First-principles data

## reaction Si2H6* → 2 SiH3* on Si-terminated MnP-type RhSi(011) (axes b < a < c) precovered with 12.6 Si per nm², simulation cell of 1.58 nm² in the surface plane
rev-vdW-DF2 results
remark: the search may have missed a lower arrangement of the layer
Si–Si separation in the transition state of the bond undergoing scission: 2.60 Å
modulus of the imaginary harmonic frequency of the transition structure on a rigid slab: 297 cm-1
net Bader charge on the adsorbate in the activated complex: 0.02 e
ΔZPE‡ (forward): -0.06 eV

## bond scission in SiH3SiH2SiH2* to give SiH3SiH2* and SiH2* on NiSi(010) with a mixed Ni–Si termination (axis convention b < a < c)
rev-vdW-DF2 results
remark: the barrier may be far too high, as the path may not begin at the reactant's lowest pose
Si–Si separation in the transition state of the bond undergoing scission: 2.58 Å
modulus of the imaginary harmonic frequency of the transition structure on a rigid slab: 183 cm-1
net Bader charge on the adsorbate in the activated complex: -0.06 e
ΔZPE‡ (forward): -0.08 eV

## surface reaction Si2H6(ads) → 2 SiH3(ads) on Si-terminated TaSi2(10-12) with 7.9 CH3O per nm² coadsorbed, simulation cell of 1.53 nm² in the surface plane
rev-vdW-DF2 results
remark: the layer has a lower arrangement that the search missed; the surface itself rearranges; counts from the reactant's rearranged layer; the top may be too high, as its layer is in a higher form than the reactant's; the search may have missed a lower arrangement of the layer; may include a further rebuilding of the surface
Si–Si separation in the transition state of the bond undergoing scission: 3.49 Å
modulus of the imaginary harmonic frequency of the transition structure on a rigid slab: 74 cm-1
net Bader charge on the adsorbate in the activated complex: -0.61 e
ΔZPE‡ (forward): 0.00 eV